Relaxed structures from a DFT study of the reaction O-SiH2(NMe2)* + O3 → O-SiH(NMe2)(OOOH)* (oxidant's insertion; following O-H* + SiH2(NMe2)2 → O-SiH2(NMe2)* + HNMe2; the grafted Si is bonded to one O of the surface) on α-cristobalite SiO2(101) with 4.9 single silanols per nm²

They can include metastable forms and reference structures, such as a clean host or a free molecule. Learned potentials proposed many of the starting structures, and made any amorphous part.

A slab (C2H23NO64Si33), relaxed in r2SCAN+rVV10 with the first 40 atoms held:
123
Lattice="12.8567 0 0 -2.0524 12.6918 0 0 0 25" pbc="T T F"
H 7.08 2.814 6
H 3.353 5.987 6
H -0.375 9.16 6
H 8.755 12.333 6
H 1.73 0.184 6.474
H 10.859 3.357 6.474
H 7.132 6.53 6.474
H 3.405 9.703 6.474
O 5.86 1.102 7.332
O 2.133 4.275 7.332
O 11.262 7.448 7.332
O 7.535 10.621 7.332
Si 6.589 2.542 7.355
Si 2.862 5.715 7.355
Si -0.866 8.888 7.355
Si 8.264 12.061 7.355
Si 2.254 0.295 7.843
O 9.267 0.518 7.774
Si 11.383 3.467 7.843
O 5.539 3.691 7.774
Si 7.656 6.64 7.843
O 1.812 6.864 7.774
Si 3.929 9.813 7.843
O 10.941 10.037 7.774
O 0 2.816 7.898
O 9.129 5.989 7.898
O 5.402 9.162 7.898
O 1.675 12.335 7.898
Si 5.232 0.017 8.345
O 2.383 1.84 8.29
Si 1.505 3.19 8.345
O 11.512 5.013 8.29
Si 10.634 6.363 8.345
O 7.785 8.186 8.29
Si 6.907 9.536 8.345
O 4.058 11.358 8.29
O 7.806 2.577 8.414
O 4.078 5.75 8.414
O 0.351 8.923 8.414
O 9.481 12.096 8.414
Si 9.107 1.721 8.848
Si 10.775 11.238 8.85
O 10.408 2.678 8.863
Si 5.377 4.888 8.853
O 6.678 5.846 8.864
Si 1.651 8.068 8.861
O 2.956 9.019 8.862
O -0.774 12.188 8.865
O 5.284 0.648 9.826
O 1.533 3.826 9.826
O 10.664 7.005 9.823
O 6.902 10.165 9.832
O 8.931 1.149 10.347
O 5.182 4.285 10.34
O 10.525 10.669 10.339
O 1.467 7.545 10.382
O 0.08 2.154 11.236
O 9.173 5.354 11.216
O 1.771 11.644 11.196
Si 4.595 0.374 11.253
Si 0.872 3.568 11.27
Si 9.981 6.758 11.257
O 5.486 8.514 11.307
Si 6.265 9.934 11.294
O 3.56 1.577 11.558
O -0.139 4.781 11.612
O 8.974 7.971 11.595
O 5.258 11.146 11.65
Si 9.408 1.383 11.876
Si 5.648 4.486 11.879
Si 1.919 7.737 11.931
Si 11.049 10.856 11.859
O -0.335 10.225 11.993
O 10.868 0.757 12.145
O 7.132 3.901 12.127
O 9.535 2.952 12.238
O 5.741 6.054 12.237
O 3.389 7.123 12.178
O -1.673 12.417 12.256
O 5.733 0.401 12.406
Si 12.421 1.113 12.374
O 2.031 3.562 12.399
Si 8.672 4.31 12.356
O 11.135 6.75 12.391
Si 4.949 7.448 12.412
O 2.013 9.288 12.388
O 7.45 9.968 12.392
Si 1.173 10.674 12.36
Si 3.345 2.673 12.732
O 8.335 0.636 12.822
O 4.613 3.676 12.828
Si -0.391 5.904 12.751
Si 8.753 9.086 12.751
O 10.034 10.069 12.845
Si 5.043 12.295 12.767
O 0.863 6.919 12.851
O 1.233 11.502 13.746
O -0.198 1.795 13.837
O 8.891 5.001 13.819
O 5.183 8.036 13.905
H 3.183 0.921 14.085
O 3.031 1.88 14.122
H 0.712 1.759 14.164
H 9.796 4.961 14.158
O -0.736 5.178 14.17
H 6.097 8.197 14.176
O 8.403 8.352 14.162
O 4.879 11.61 14.219
H -0.381 4.293 14.308
H 8.714 7.447 14.28
H 1.884 11.279 14.495
H 3.557 9.203 15.052
H 1.875 9.096 15.592
Si 4.265 11.858 15.704
C 2.855 9.524 15.821
N 2.758 10.991 15.845
H 5.991 0.594 15.925
H 0.834 11.042 16.682
H 5.259 11.364 16.686
H 3.187 9.126 16.787
C 1.826 11.457 16.879
H 1.753 12.545 16.856
H 2.134 11.144 17.884

A slab (C2H23NO64Si33), relaxed in r2SCAN+rVV10 with the first 40 atoms held:
123
Lattice="12.8567 0 0 -2.0524 12.6918 0 0 0 25" pbc="T T F"
H 7.08 2.814 6
H 3.353 5.987 6
H -0.375 9.16 6
H 8.755 12.333 6
H 1.73 0.184 6.474
H 10.859 3.357 6.474
H 7.132 6.53 6.474
H 3.405 9.703 6.474
O 5.86 1.102 7.332
O 2.133 4.275 7.332
O 11.262 7.448 7.332
O 7.535 10.621 7.332
Si 6.589 2.542 7.355
Si 2.862 5.715 7.355
Si -0.866 8.888 7.355
Si 8.264 12.061 7.355
Si 2.254 0.295 7.843
O 9.267 0.518 7.774
Si 11.383 3.467 7.843
O 5.539 3.691 7.774
Si 7.656 6.64 7.843
O 1.812 6.864 7.774
Si 3.929 9.813 7.843
O 10.941 10.037 7.774
O 0 2.816 7.898
O 9.129 5.989 7.898
O 5.402 9.162 7.898
O 1.675 12.335 7.898
Si 5.232 0.017 8.345
O 2.383 1.84 8.29
Si 1.505 3.19 8.345
O 11.512 5.013 8.29
Si 10.634 6.363 8.345
O 7.785 8.186 8.29
Si 6.907 9.536 8.345
O 4.058 11.358 8.29
O 7.806 2.577 8.414
O 4.078 5.75 8.414
O 0.351 8.923 8.414
O 9.481 12.096 8.414
Si 10.776 11.238 8.849
Si 9.109 1.721 8.853
O 10.408 2.679 8.863
Si 5.377 4.892 8.858
O 6.68 5.846 8.863
Si 1.65 8.064 8.853
O 2.952 9.02 8.865
O -0.773 12.188 8.866
O 5.227 0.628 9.847
O 1.521 3.86 9.803
O 10.668 7.009 9.821
O 6.945 10.171 9.823
O 10.537 10.668 10.341
O 8.952 1.152 10.356
O 5.188 4.33 10.365
O 1.452 7.491 10.351
O 0.156 2.135 11.23
Si 0.88 3.586 11.249
O 9.206 5.337 11.215
O 5.477 8.504 11.224
Si 4.611 0.395 11.324
Si 9.993 6.752 11.256
Si 6.268 9.919 11.259
O 1.755 11.676 11.319
O -0.184 4.752 11.597
O 8.973 7.955 11.592
O 5.258 11.133 11.582
O 3.605 1.6 11.706
Si 9.432 1.371 11.89
Si 5.666 4.533 11.903
Si 1.923 7.675 11.89
Si 11.041 10.845 11.866
O -0.352 10.187 12.028
O 7.144 3.93 12.134
O 3.404 7.083 12.118
O 10.912 0.784 12.153
O 9.528 2.938 12.27
O 2.068 3.667 12.33
O 5.782 6.1 12.288
O 2.023 9.235 12.302
O -1.655 12.4 12.273
O 5.794 0.385 12.428
Si 12.47 1.119 12.381
Si 8.689 4.311 12.366
O 11.148 6.76 12.39
Si 4.944 7.476 12.367
O 7.421 9.927 12.392
Si 1.17 10.599 12.372
Si -0.397 5.88 12.741
O 8.381 0.58 12.825
Si 3.339 2.774 12.799
O 0.882 6.866 12.829
Si 8.739 9.064 12.75
O 10.007 10.067 12.84
Si 5.088 12.237 12.759
O 4.637 3.743 12.869
O -0.116 1.815 13.831
O 8.915 5.021 13.82
O 5.132 8.197 13.821
O 1.299 11.237 13.849
H 0.822 1.902 14.076
O 2.848 2.199 14.219
H 9.82 4.975 14.16
O -0.749 5.159 14.16
H 6.031 8.193 14.175
O 8.409 8.323 14.161
H 4.859 10.536 14.184
O 4.964 11.495 14.195
H -0.395 4.274 14.302
H 8.704 7.41 14.257
H 3.173 1.404 14.745
H -0.817 11.629 15.245
Si 0.651 11.454 15.324
H 3.289 12.449 15.461
N 3.347 0.25 15.954
C 4.786 0.271 16.245
H 1.014 10.292 16.173
H 5.135 1.307 16.289
H 1.507 0.893 16.758
C 2.569 0.907 17.008
H 2.884 1.95 17.094
H 2.958 12.484 17.206
H 2.707 0.426 17.984

A slab (C2H23NO64Si33), relaxed in r2SCAN+rVV10 with the first 40 atoms held:
123
Lattice="12.8567 0 0 -2.0524 12.6918 0 0 0 25" pbc="T T F"
H 7.08 2.814 6
H 3.353 5.987 6
H -0.375 9.16 6
H 8.755 12.333 6
H 1.73 0.184 6.474
H 10.859 3.357 6.474
H 7.132 6.53 6.474
H 3.405 9.703 6.474
O 5.86 1.102 7.332
O 2.133 4.275 7.332
O 11.262 7.448 7.332
O 7.535 10.621 7.332
Si 6.589 2.542 7.355
Si 2.862 5.715 7.355
Si -0.866 8.888 7.355
Si 8.264 12.061 7.355
Si 2.254 0.295 7.843
O 9.267 0.518 7.774
Si 11.383 3.467 7.843
O 5.539 3.691 7.774
Si 7.656 6.64 7.843
O 1.812 6.864 7.774
Si 3.929 9.813 7.843
O 10.941 10.037 7.774
O 0 2.816 7.898
O 9.129 5.989 7.898
O 5.402 9.162 7.898
O 1.675 12.335 7.898
Si 5.232 0.017 8.345
O 2.383 1.84 8.29
Si 1.505 3.19 8.345
O 11.512 5.013 8.29
Si 10.634 6.363 8.345
O 7.785 8.186 8.29
Si 6.907 9.536 8.345
O 4.058 11.358 8.29
O 7.806 2.577 8.414
O 4.078 5.75 8.414
O 0.351 8.923 8.414
O 9.481 12.096 8.414
Si 10.776 11.238 8.849
Si 9.109 1.721 8.853
O 10.408 2.679 8.863
Si 5.377 4.891 8.858
O 6.68 5.846 8.863
Si 1.65 8.064 8.853
O 2.952 9.02 8.865
O -0.773 12.188 8.866
O 5.227 0.628 9.847
O 1.521 3.861 9.803
O 10.669 7.009 9.821
O 6.945 10.172 9.823
O 10.537 10.669 10.341
O 8.952 1.153 10.357
O 5.188 4.33 10.365
O 1.452 7.49 10.351
O 0.161 2.132 11.23
Si 0.882 3.585 11.249
O 9.209 5.335 11.215
O 5.479 8.502 11.224
Si 4.613 0.395 11.325
Si 9.995 6.751 11.256
Si 6.27 9.918 11.259
O 1.759 11.675 11.322
O -0.184 4.749 11.599
O 8.973 7.952 11.593
O 5.259 11.131 11.583
O 3.606 1.598 11.708
Si 9.434 1.37 11.89
Si 5.667 4.531 11.902
Si 1.925 7.674 11.889
Si 11.043 10.844 11.866
O -0.349 10.186 12.026
O 7.146 3.929 12.131
O 3.406 7.081 12.115
O 10.915 0.784 12.15
O 9.529 2.937 12.272
O 2.072 3.669 12.329
O 5.783 6.098 12.288
O 2.025 9.232 12.303
O -1.653 12.398 12.277
O 5.798 0.388 12.427
Si 12.473 1.118 12.381
Si 8.69 4.31 12.365
O 11.15 6.759 12.389
Si 4.946 7.475 12.367
O 7.424 9.928 12.391
Si 1.172 10.597 12.373
Si -0.396 5.878 12.742
O 8.385 0.578 12.825
Si 3.34 2.774 12.799
O 0.885 6.863 12.829
Si 8.741 9.063 12.75
O 10.01 10.064 12.839
Si 5.09 12.237 12.76
O 4.64 3.741 12.869
O -0.116 1.816 13.831
O 8.914 5.022 13.819
O 5.133 8.194 13.821
O 1.299 11.234 13.85
H 0.823 1.904 14.077
O 2.846 2.2 14.219
H 9.818 4.976 14.161
O -0.749 5.16 14.162
H 6.032 8.188 14.178
O 8.408 8.322 14.161
H 4.863 10.537 14.186
O 4.964 11.496 14.195
H -0.395 4.275 14.305
H 8.701 7.408 14.256
H 3.167 1.402 14.741
Si 0.668 11.445 15.334
H -0.802 11.6 15.274
H 3.294 12.469 15.449
N 3.35 0.251 15.953
C 4.792 0.294 16.231
H 1.06 10.288 16.176
H 5.128 1.335 16.259
H 1.51 0.867 16.775
C 2.575 0.908 17.009
H 2.869 1.958 17.077
H 2.978 12.523 17.196
H 2.738 0.443 17.989

A slab (C2H23NO64Si33), relaxed in r2SCAN+rVV10 with the first 40 atoms held:
123
Lattice="12.8567 0 0 -2.0524 12.6918 0 0 0 25" pbc="T T F"
H 7.08 2.814 6
H 3.353 5.987 6
H -0.375 9.16 6
H 8.755 12.333 6
H 1.73 0.184 6.474
H 10.859 3.357 6.474
H 7.132 6.53 6.474
H 3.405 9.703 6.474
O 5.86 1.102 7.332
O 2.133 4.275 7.332
O 11.262 7.448 7.332
O 7.535 10.621 7.332
Si 6.589 2.542 7.355
Si 2.862 5.715 7.355
Si -0.866 8.888 7.355
Si 8.264 12.061 7.355
Si 2.254 0.294 7.843
O 9.266 0.518 7.774
Si 11.383 3.467 7.843
O 5.539 3.691 7.774
Si 7.656 6.64 7.843
O 1.812 6.864 7.774
Si 3.929 9.813 7.843
O 10.942 10.037 7.774
O 0 2.816 7.898
O 9.129 5.989 7.898
O 5.402 9.162 7.898
O 1.675 12.335 7.898
Si 5.232 0.017 8.345
O 2.383 1.84 8.29
Si 1.505 3.19 8.345
O 11.512 5.013 8.29
Si 10.634 6.363 8.345
O 7.785 8.186 8.29
Si 6.907 9.536 8.345
O 4.058 11.358 8.29
O 7.806 2.577 8.414
O 4.078 5.75 8.414
O 0.351 8.923 8.414
O 9.48 12.096 8.414
Si 9.107 1.721 8.849
Si 10.775 11.238 8.85
O 10.408 2.677 8.863
Si 5.376 4.889 8.854
O 6.678 5.846 8.865
Si 1.651 8.068 8.861
O 2.957 9.018 8.863
O -0.775 12.188 8.866
O 5.284 0.648 9.826
O 1.533 3.827 9.826
O 10.665 7.005 9.823
O 6.903 10.165 9.832
O 8.932 1.15 10.349
O 5.181 4.286 10.341
O 10.524 10.67 10.34
O 1.466 7.545 10.382
O 0.083 2.152 11.235
O 9.174 5.353 11.214
O 1.772 11.643 11.195
Si 4.596 0.373 11.254
Si 0.872 3.568 11.269
Si 9.981 6.757 11.256
O 5.485 8.514 11.307
Si 6.265 9.933 11.294
O 3.56 1.575 11.56
O -0.14 4.778 11.611
O 8.974 7.969 11.593
O 5.259 11.146 11.649
Si 9.408 1.384 11.878
Si 5.647 4.487 11.88
Si 1.918 7.736 11.931
Si 11.048 10.855 11.859
O -0.336 10.225 11.992
O 10.868 0.759 12.148
O 7.131 3.902 12.126
O 9.534 2.952 12.243
O 5.74 6.054 12.239
O 3.387 7.122 12.177
O -1.674 12.416 12.259
O 5.733 0.399 12.407
Si 12.422 1.113 12.375
O 2.032 3.563 12.397
Si 8.671 4.311 12.356
O 11.134 6.749 12.391
Si 4.947 7.449 12.411
O 2.012 9.286 12.388
O 7.45 9.966 12.394
Si 1.172 10.673 12.359
Si 3.345 2.673 12.732
O 8.335 0.635 12.823
O 4.614 3.675 12.829
Si -0.392 5.902 12.751
Si 8.753 9.083 12.751
O 10.034 10.067 12.845
Si 5.044 12.293 12.767
O 0.862 6.917 12.85
O 1.233 11.501 13.745
O -0.194 1.797 13.837
O 8.89 5.008 13.817
O 5.178 8.039 13.905
H 3.182 0.923 14.089
O 3.027 1.881 14.122
H 0.718 1.764 14.16
H 9.794 4.966 14.158
O -0.737 5.175 14.169
H 6.091 8.199 14.178
O 8.407 8.346 14.162
O 4.882 11.605 14.217
H -0.387 4.287 14.304
H 8.706 7.435 14.268
H 1.887 11.281 14.489
H 3.55 9.19 15.068
H 1.854 9.108 15.565
Si 4.279 11.835 15.711
C 2.835 9.52 15.82
N 2.761 10.988 15.848
H 6.025 0.57 15.957
H 0.826 11.076 16.656
H 5.275 11.309 16.673
H 3.136 9.115 16.794
C 1.824 11.465 16.871
H 1.777 12.555 16.859
H 2.109 11.136 17.877

A slab (C2H23NO67Si33), relaxed in r2SCAN+rVV10 with the first 40 atoms held:
126
Lattice="12.8567 0 0 -2.0524 12.6918 0 0 0 25" pbc="T T F"
H 7.08 2.814 6
H 3.353 5.987 6
H -0.375 9.16 6
H 8.755 12.333 6
H 1.73 0.184 6.474
H 10.859 3.357 6.474
H 7.132 6.53 6.474
H 3.405 9.703 6.474
O 5.86 1.102 7.332
O 2.133 4.275 7.332
O 11.262 7.448 7.332
O 7.535 10.621 7.332
Si 6.589 2.542 7.355
Si 2.862 5.715 7.355
Si -0.866 8.888 7.355
Si 8.264 12.061 7.355
Si 2.254 0.294 7.843
O 9.266 0.518 7.774
Si 11.383 3.467 7.843
O 5.539 3.691 7.774
Si 7.656 6.64 7.843
O 1.812 6.864 7.774
Si 3.929 9.813 7.843
O 10.942 10.037 7.774
O 0 2.816 7.898
O 9.129 5.989 7.898
O 5.402 9.162 7.898
O 1.675 12.335 7.898
Si 5.232 0.017 8.345
O 2.383 1.84 8.29
Si 1.505 3.19 8.345
O 11.512 5.013 8.29
Si 10.634 6.363 8.345
O 7.785 8.186 8.29
Si 6.907 9.536 8.345
O 4.058 11.358 8.29
O 7.806 2.577 8.414
O 4.078 5.75 8.414
O 0.351 8.923 8.414
O 9.48 12.096 8.414
Si 9.107 1.721 8.848
Si 10.775 11.238 8.85
O 10.408 2.678 8.863
Si 5.376 4.889 8.855
O 6.678 5.846 8.865
Si 1.651 8.068 8.862
O 2.957 9.018 8.863
O -0.774 12.188 8.866
O 5.285 0.649 9.824
O 1.534 3.829 9.825
O 10.666 7.005 9.823
O 6.899 10.164 9.834
O 8.934 1.148 10.347
O 5.182 4.287 10.343
O 10.522 10.67 10.339
O 1.465 7.547 10.383
O 0.093 2.148 11.233
O 9.175 5.352 11.213
O 1.783 11.637 11.195
Si 4.599 0.37 11.252
Si 0.876 3.567 11.268
Si 9.984 6.755 11.256
O 5.495 8.506 11.313
Si 6.27 9.927 11.3
O 3.56 1.569 11.559
O -0.139 4.773 11.613
O 8.977 7.968 11.594
O 5.262 11.135 11.668
Si 9.416 1.383 11.873
Si 5.649 4.482 11.883
Si 1.919 7.734 11.932
Si 11.053 10.852 11.857
O -0.331 10.22 11.978
O 10.876 0.758 12.141
O 7.135 3.898 12.126
O 9.541 2.951 12.237
O 3.389 7.118 12.172
O 5.739 6.047 12.25
O -1.668 12.412 12.258
O 5.742 0.403 12.4
Si 12.43 1.11 12.373
O 2.039 3.566 12.394
Si 8.675 4.308 12.354
O 11.136 6.745 12.391
Si 4.947 7.443 12.416
O 2.013 9.283 12.395
O 7.458 9.964 12.395
Si 1.174 10.67 12.358
Si 3.345 2.668 12.731
O 8.344 0.635 12.82
O 4.62 3.662 12.831
Si -0.39 5.898 12.752
Si 8.761 9.08 12.753
O 10.042 10.063 12.845
Si 5.049 12.297 12.77
O 0.865 6.911 12.85
O 1.221 11.503 13.741
O -0.19 1.795 13.835
O 8.894 5 13.817
O 5.17 8.035 13.91
H 3.174 0.916 14.087
O 3.016 1.874 14.117
H 0.72 1.759 14.162
H 9.8 4.964 14.154
O -0.738 5.172 14.17
H 6.082 8.199 14.185
O 8.417 8.343 14.164
O 4.877 11.642 14.238
H -0.386 4.285 14.307
H 8.716 7.433 14.27
H 1.864 11.29 14.503
H 3.656 9.313 15.137
H 5.752 0.766 15.605
Si 4.171 12.053 15.649
H 1.992 9.119 15.702
C 2.942 9.624 15.899
N 2.742 11.079 15.852
H 0.822 11.058 16.702
H 5.153 11.833 16.735
O 4.177 2.61 16.803
H 1.658 12.618 16.803
H 3.306 9.299 16.881
C 1.79 11.538 16.871
O 5.279 2.807 17.39
H 2.124 11.291 17.886
O 5.799 1.82 17.995

A slab (C2H23NO67Si33), relaxed in r2SCAN+rVV10 with the first 40 atoms held:
126
Lattice="12.8567 0 0 -2.0524 12.6918 0 0 0 25" pbc="T T F"
H 7.08 2.814 6
H 3.353 5.987 6
H -0.375 9.16 6
H 8.755 12.333 6
H 1.73 0.184 6.474
H 10.859 3.357 6.474
H 7.132 6.53 6.474
H 3.405 9.703 6.474
O 5.86 1.102 7.332
O 2.133 4.275 7.332
O 11.262 7.448 7.332
O 7.535 10.621 7.332
Si 6.589 2.542 7.355
Si 2.862 5.715 7.355
Si -0.866 8.888 7.355
Si 8.264 12.061 7.355
Si 2.254 0.294 7.843
O 9.266 0.518 7.774
Si 11.383 3.467 7.843
O 5.539 3.691 7.774
Si 7.656 6.64 7.843
O 1.812 6.864 7.774
Si 3.929 9.813 7.843
O 10.942 10.037 7.774
O 0 2.816 7.898
O 9.129 5.989 7.898
O 5.402 9.162 7.898
O 1.675 12.335 7.898
Si 5.232 0.017 8.345
O 2.383 1.84 8.29
Si 1.505 3.19 8.345
O 11.512 5.013 8.29
Si 10.634 6.363 8.345
O 7.785 8.186 8.29
Si 6.907 9.536 8.345
O 4.058 11.358 8.29
O 7.806 2.577 8.414
O 4.078 5.75 8.414
O 0.351 8.923 8.414
O 9.48 12.096 8.414
Si 9.106 1.72 8.852
O 10.408 2.676 8.863
Si 5.377 4.89 8.853
O 6.678 5.847 8.864
Si 1.651 8.067 8.857
O 2.955 9.02 8.864
Si 10.777 11.238 8.851
O -0.774 12.19 8.865
O 5.268 0.653 9.824
O 1.531 3.829 9.825
O 10.659 7.008 9.822
O 6.909 10.167 9.829
O 5.184 4.294 10.343
O 10.553 10.672 10.347
O 8.927 1.152 10.353
O 1.461 7.525 10.37
O 0.074 2.166 11.239
O 9.174 5.362 11.224
O 1.75 11.674 11.219
Si 4.589 0.4 11.259
Si 0.862 3.581 11.267
Si 9.976 6.768 11.258
O 5.463 8.538 11.301
Si 6.253 9.953 11.286
O 3.561 1.606 11.573
O -0.15 4.794 11.602
O 8.97 7.984 11.591
O 5.254 11.178 11.613
Si 9.398 1.384 11.885
Si 5.652 4.51 11.879
Si 1.921 7.718 11.913
Si 11.05 10.87 11.875
O 7.13 3.914 12.133
O -0.333 10.248 12.059
O 10.863 0.764 12.151
O 9.525 2.953 12.245
O 5.758 6.08 12.226
O 3.389 7.103 12.161
O 2.03 9.278 12.338
O -1.677 12.433 12.265
O 5.733 0.424 12.401
Si 12.413 1.127 12.38
O 2.021 3.589 12.398
Si 8.671 4.317 12.364
O 11.133 6.769 12.39
Si 4.942 7.461 12.401
O 7.432 9.977 12.392
Si 1.196 10.661 12.362
Si 3.341 2.713 12.736
Si -0.398 5.913 12.748
Si 8.739 9.097 12.749
O 8.331 0.63 12.834
O 4.607 3.717 12.829
O 0.863 6.923 12.846
O 10.019 10.084 12.843
Si 5.03 12.297 12.764
O -0.206 1.814 13.841
O 8.892 5.009 13.825
O 1.336 11.426 13.792
O 5.148 8.055 13.897
O 3.017 1.947 14.139
H 3.275 1.016 14.18
H 0.702 1.777 14.172
H 9.793 4.961 14.174
O -0.744 5.186 14.164
H 6.056 8.208 14.191
O 8.389 8.364 14.159
O 4.818 11.574 14.175
H -0.385 4.304 14.31
H 8.713 7.465 14.289
H 2.045 11.156 14.411
H 3.375 8.72 15.265
H 1.654 9.137 15.39
Si 4.619 11.206 15.752
C 2.632 9.235 15.873
H 5.592 10.137 16.04
N 2.984 10.648 16.016
H 1.045 11.321 16.46
H 4.79 12.44 16.539
H 2.574 8.754 16.854
C 2.061 11.389 16.862
H 2.349 12.438 16.917
H 2.05 10.978 17.88
O 4.201 10.278 18.305
O 5.249 9.665 18.741
O 6.298 10.363 18.89

A slab (C2H23NO67Si33), relaxed in r2SCAN+rVV10 with the first 40 atoms held:
126
Lattice="12.8567 0 0 -2.0524 12.6918 0 0 0 25" pbc="T T F"
H 7.08 2.814 6
H 3.353 5.987 6
H -0.375 9.16 6
H 8.755 12.333 6
H 1.73 0.184 6.474
H 10.859 3.357 6.474
H 7.132 6.53 6.474
H 3.405 9.703 6.474
O 5.86 1.102 7.332
O 2.133 4.275 7.332
O 11.262 7.448 7.332
O 7.535 10.621 7.332
Si 6.589 2.542 7.355
Si 2.862 5.715 7.355
Si -0.866 8.888 7.355
Si 8.264 12.061 7.355
Si 2.254 0.294 7.843
O 9.266 0.518 7.774
Si 11.383 3.467 7.843
O 5.539 3.691 7.774
Si 7.656 6.64 7.843
O 1.812 6.864 7.774
Si 3.929 9.813 7.843
O 10.942 10.037 7.774
O 0 2.816 7.898
O 9.129 5.989 7.898
O 5.402 9.162 7.898
O 1.675 12.335 7.898
Si 5.232 0.017 8.345
O 2.383 1.84 8.29
Si 1.505 3.19 8.345
O 11.512 5.013 8.29
Si 10.634 6.363 8.345
O 7.785 8.186 8.29
Si 6.907 9.536 8.345
O 4.058 11.358 8.29
O 7.806 2.577 8.414
O 4.078 5.75 8.414
O 0.351 8.923 8.414
O 9.48 12.096 8.414
Si 9.108 1.721 8.848
Si 10.775 11.238 8.85
O 10.408 2.678 8.863
Si 5.376 4.889 8.854
O 6.678 5.846 8.865
Si 1.651 8.069 8.861
O 2.957 9.018 8.863
O -0.775 12.189 8.866
O 5.283 0.652 9.823
O 1.529 3.825 9.827
O 10.661 7.004 9.823
O 6.904 10.165 9.831
O 8.94 1.149 10.349
O 5.178 4.289 10.343
O 10.528 10.668 10.339
O 1.465 7.548 10.383
O 0.067 2.162 11.243
O 9.167 5.359 11.219
O 1.773 11.648 11.194
Si 4.594 0.379 11.251
Si 0.865 3.574 11.27
Si 9.977 6.763 11.258
O 5.485 8.514 11.308
Si 6.263 9.934 11.292
O 3.557 1.58 11.555
O -0.14 4.789 11.61
O 8.973 7.978 11.595
O 5.255 11.148 11.638
Si 9.404 1.388 11.88
Si 5.641 4.49 11.883
Si 1.916 7.742 11.931
Si 11.05 10.857 11.859
O -0.332 10.233 12
O 7.125 3.904 12.128
O 10.862 0.764 12.179
O 9.525 2.955 12.244
O 5.735 6.056 12.245
O 3.385 7.125 12.177
O -1.678 12.421 12.251
O 5.735 0.41 12.399
Si 12.421 1.117 12.382
O 2.024 3.563 12.399
Si 8.664 4.316 12.359
O 11.13 6.754 12.392
Si 4.944 7.452 12.415
O 2.014 9.293 12.387
O 7.448 9.971 12.391
Si 1.177 10.681 12.364
Si 3.339 2.674 12.731
O 8.336 0.625 12.821
O 4.606 3.677 12.829
Si -0.394 5.911 12.752
Si 8.752 9.09 12.756
O 10.035 10.072 12.844
Si 5.036 12.29 12.761
O 0.859 6.927 12.852
O 1.243 11.513 13.747
O -0.184 1.787 13.849
O 8.881 5.01 13.821
O 5.169 8.046 13.907
H 3.178 0.918 14.082
O 3.017 1.876 14.117
H 0.734 1.767 14.157
H 9.781 4.959 14.171
O -0.737 5.183 14.17
H 6.079 8.217 14.183
O 8.407 8.347 14.163
O 4.865 11.591 14.202
H -0.375 4.302 14.313
H 8.693 7.431 14.258
H 1.902 11.303 14.497
O 7.874 11.337 14.989
H 3.517 9.201 15.06
O 8.222 12.544 15.136
O 9.392 0.663 15.553
H 1.82 9.149 15.561
Si 4.312 11.816 15.715
C 2.809 9.542 15.815
N 2.764 11.013 15.844
H 6.105 0.554 15.995
H 0.837 11.137 16.667
H 5.287 11.226 16.659
H 3.105 9.13 16.787
C 1.845 11.503 16.876
H 1.821 12.594 16.871
H 2.129 11.162 17.879
